At the the Bethe-Salpeter equation (on r²SCAN's bands) level, AgGa(SeO4)2 (C2/m) shows an E_b^BSE (lowest singlet exciton) of 0.512 eV and an energy difference ΔE between the first non-dark singlet state and the lowest singlet state of 501 meV. According to the Bethe-Salpeter equation (on r²SCAN's bands), Tl2B2Se7 (C2/c, #15) has an E_b^BSE (lowest singlet exciton) of 0.163 eV and an energy difference ΔE between the first non-dark singlet state and the lowest singlet state of 0.000 meV. According to the Bethe-Salpeter equation (on r²SCAN's bands), Bi3ScO6 (R-3, #148) (gap: G0W0) has an E_b^BSE (lowest singlet exciton) of 0.368 eV, an energy of the first bright exciton relative to the lowest singlet exciton of 0.000 meV, an energy difference ΔE between the first non-dark singlet state and the lowest singlet state of 0.000 meV, a total oscillator strength of the first bright excitonic transition of 1.24 per nm³, a first bright exciton's oscillator strength in its most strongly absorbed polarisation of 1.9 per nm³ and a singlet–triplet exchange splitting of the lowest exciton of 106.4 meV. According to the Bethe-Salpeter equation (on r²SCAN's bands), Ba3In(BO3)3 (R-3, #148) (gap: HSE06) has an E_b^BSE (lowest singlet exciton) of 0.937 eV, an energy of the first bright exciton relative to the lowest singlet exciton of 199 meV, an energy difference ΔE between the first non-dark singlet state and the lowest singlet state of 199 meV, a total oscillator strength of the first bright excitonic transition of 0.16 per nm³, a first bright exciton's oscillator strength in its most strongly absorbed polarisation of 0.5 per nm³ and a singlet–triplet exchange splitting of the lowest exciton of 141.4 meV. At the the Bethe-Salpeter equation (on r²SCAN's bands) level, AuGaI4 (I-4, #82) (gap: HSE06) shows an E_b^BSE (lowest singlet exciton) of 0.251 eV and an energy difference ΔE between the first non-dark singlet state and the lowest singlet state of 0.000 meV.